Calculated properties

* NbMoN₂ (space group #164): DFT-PBEsol density ρ 8.844 g/cc, average distance from each atom to its closest neighbor 2.178 Å, a-axis length 2.867 Å, cell parameter along the c axis 5.721 Å, mean bond length between the Nb site and its 6 nearest neighbours 2.208 Å